r2SCAN on r2SCAN+rVV10 geometries predicts that a C atom (in C6H18N3Zr; bonded to 3 H and N; one of 6 alike) of the adsorbed product of the step O-H* + Zr(NMe2)4 → O-Zr(NMe2)3* + HNMe2 on hydroxylated monoclinic (-111) HfO<sub>2</sub> with surface densities of 2.3 × 10¹⁴ cm⁻² terminal OH, 2.3 × 10¹⁴ cm⁻² bridging OH and 2.3 × 10¹⁴ cm⁻² H<sub>2</sub>O (coverage 0.76 per nm²) (remark: the product may have lower forms) has a Bader effective charge of carbon in the ground state of 0.37 e, a Bader atomic charge q(C) in the core-hole final state, hole charge counted of -0.75 e, a screening electrons gained by the adsorbate with the core hole (Bader count, which overstates charge transfer) of 0.12 and an initial-state C 1s CLS range over like atoms (max − min) of 0.53 eV.